## C1 Hf6 N1 (2-1-12) surface in P-31c
r2SCAN results
work function: 3.92 eV

## Ga4 Mn1 (211) surface in Im-3m
r2SCAN results
work function: 4.36 eV

## Ca1 Pd1 Sb1 (100) surface in Pnma
r2SCAN results
work function: 2.40 eV

## Cu4 Sn2 Sr1 (100) surface in I4/mcm
r2SCAN results
work function: 2.97 eV